Simulation summary

InAlO3 [P63/mmc, no. 194]
functional: r2SCAN+rVV10, without spin-orbit coupling, over all directions
electron effective mass: 0.30 m_e

SrZnBi2 [I4/mmm], (105) surface
functional: r²SCAN
surface energy: 0.5 J/m2